DFT results

r²SCANh gives tetragonal Cd₈Ge₇OsP₁₆ in #82 a ΔHf of -0.1 eV atom⁻¹.

DFT-r2SCAN predicts that Cu2ZnSiSe3S in Cm has a ΔHf of -0.5 eV atom⁻¹.

r²SCAN+rVV10 predicts that Sc2GeSe in I41/amd has a ΔHf of -1.5 eV atom⁻¹.

DFT-r2SCAN predicts that orthorhombic CaNiSi in #62 has a ΔHf of -0.5 eV atom⁻¹.

DFT-r2SCAN gives orthorhombic AgAu₂Ca₂ in #71 a ΔHf of -0.7 eV atom⁻¹.

DFT-r2SCAN gives cubic NbSe in #225 (nonmagnetic calculation) a ΔHf of -0.2 eV atom⁻¹.

r²SCAN+rVV10 predicts that half-Heusler BiPdY in #216 has a ΔHf of -1.1 eV atom⁻¹.

DFT-r2SCAN predicts that SrAg3As2 in C2/m has a ΔHf of -0.4 eV atom⁻¹.